Zr-Mn-In compound Zr<sub>6</sub>MnIn<sub>2</sub> (P-62m, hexagonal), neutral zirconium vacancy (VZr) (14-fold site), supercell size: 27 atoms
functional: r²SCAN
remark: doubtful: the result may have an error that comes from the set-up or the analysis
mean outward relaxation of the nearest neighbours around the defect: -0.134 angstrom

LaRhGe (lanthanum rhodium germanide) (P6<sub>3</sub>/mmc, hexagonal), (11-20) surface, 6.4 Å thick film
functional: HSEsol
calculated E<sub>g</sub>: 0.00 eV

TiPdSi (titanium palladium silicide) (P-62m, hexagonal), (10-10) surface, 14.7 Å thick film
functional: r²SCAN+SOC
surface energy σ: 2.17 J/m^2

PdCl2, neutral Pd-on-Cl antisite in a sheet, 36-atom cell
functional: HISS
calculated largest energy gap near the Fermi level: 1.834 eV
calculated occupied-unoccupied gap: 1.834 eV
total magnetic moment per cell: 1 Bohr magnetons
largest local spin magnetic moment μ<sub>spin</sub>: 0.351 Bohr magnetons

Fe<sub>2</sub>Co<sub>2</sub>Pd<sub>4</sub>As<sub>3</sub>P (Fmm2, orthorhombic)
functional: PBEsol
ΔH<sub>f</sub>: -0.41 eV per atom

Hf3Mn2Pd (P4/mmm), (101) surface, 9.0 Å film
functional: r²SCAN
workfunction: 3.56 eV

KCdAs (P4/nmm), (100) surface, 4.5 Å film
functional: r²SCAN
surface energy σ: 0.41 J/m^2

HfZrN<sub>2</sub> (hafnium zirconium nitride) (Pmmn, orthorhombic), neutral nitrogen vacancy (VN), vs. pure elements, 32 atoms/cell
functional: r²SCAN
ΔE<sub>f</sub>: 3.70 eV

Rh<sub>3</sub>Bi<sub>2</sub>S<sub>2</sub> (rhodium bismuth sulfide) (R-3m, rhombohedral)
functional: PBEsol
density of states within about 0.4 eV of the Fermi energy: 0.502 states/eV per atom

BaSr<sub>7</sub>Ti<sub>8</sub>O<sub>24</sub> (barium strontium titanium oxide) (Pm-3m, cubic), neutral strontium vacancy (VSr) (site 3 of 3), supercell size: 40 atoms
functional: PBEsol
calculated largest energy gap near the Fermi level: 1.962 eV
calculated occupied-unoccupied gap: 0.000 eV

PtSSe (Cm, monoclinic), free-standing 2D crystal, 1-layer
functional: rVV10
cleavage energy E<sub>cl</sub>: 0.47 J/m^2

InGaPAs (Pmm2, orthorhombic), (010) surface, 10.2 Å thick film
functional: optPBE-vdW
calculated direct band gap: 0.730 eV

Mo2C (Pnnm), (010) surface, 7.8 Å film
functional: PBEsol
surface energy σ: 3.38 J/m^2

Ba<sub>2</sub>ScZrO<sub>6</sub> (barium scandium zirconium oxide) (Fm-3m, cubic), molybdenum on the zirconium site (MoZr), site fraction 1/4
functional: HSE06
spin polarisation in the vicinity of the Fermi level: -78.56 %
total magnetic moment per cell: 2 Bohr magnetons
largest local spin magnetic moment μ<sub>spin</sub>: 0.157 Bohr magnetons

HgZn<sub>6</sub>S<sub>5</sub>Se<sub>2</sub> (R3m, rhombohedral), neutral antisite selenium on the sulfur sublattice (SeS) (site 2 of 5), supercell size: 42 atoms
functional: HSE06
calculated largest energy gap near the Fermi level: 1.235 eV
calculated occupied-unoccupied gap: 1.235 eV

TiRu2Si (Fm-3m)
functional: PBEsol
average volume per atom: 13.1 Å³ per atom

K<sub>4</sub>Cu<sub>2</sub>AsSb (Amm2, orthorhombic), neutral antisite arsenic on the copper sublattice (AsCu), supercell size: 32 atoms
functional: DD-r²SCANH
calculated largest energy gap near the Fermi level: 1.444 eV
calculated occupied-unoccupied gap: 1.444 eV

SnSi<sub>2</sub> (tin silicide) (Pm, monoclinic), neutral tin vacancy (VSn) (site 1 of 4), 24-atom supercell, Sn-rich conditions
functional: SevenNet-0 (machine-learned potential)
ΔE<sub>f</sub>: 1.10 eV

W<sub>2</sub>MoS<sub>4</sub>Te<sub>2</sub> (Cm, monoclinic), free-standing 2D crystal, N = 2 layers
functional: LDA
remark: doubtful
ionization potential (IP): 4.05 eV

Cu<sub>2</sub>CdSnSSe<sub>3</sub> (Cm, monoclinic), bismuth on the selenium site (BiSe) (site 2 of 2), site fraction 1/12
functional: HSE06
calculated occupied-unoccupied gap: 0.000 eV

CuCr4AlSe8 (F-43m), I substituting for Se (next to 3 Cr and 1 Cu), 12.5% I
functional: r²SCAN
cell length a: 10.65 angstrom
mean distance between the dopant and its 4 nearest neighbours: 2.743 angstrom
relative change in volume per atom: 4.737 %

Ta5TiWCo5 (Cm)
functional: EAM (force field)
remark: not the ground state
shear sound speed (polycrystalline): 1.614 km/s
Debye temperature Θ<sub>D</sub> from the average sound velocity: 221.4 K

Ba<sub>3</sub>FeO<sub>4</sub> (barium iron oxide) (R-3c, rhombohedral), neutral interstitial argon (Ar<sub>i</sub>), supercell size: 32 atoms
functional: PBEsol
total magnetic moment per cell: 16 Bohr magnetons
largest local spin magnetic moment μ<sub>spin</sub>: 2.995 Bohr magnetons

Ba-Au-Sn compound Ba<sub>2</sub>Au<sub>2</sub>Sn (Immm, orthorhombic), (100) surface, 4.8 Å thick film
functional: PBEsol
ionization potential (IP): 2.71 eV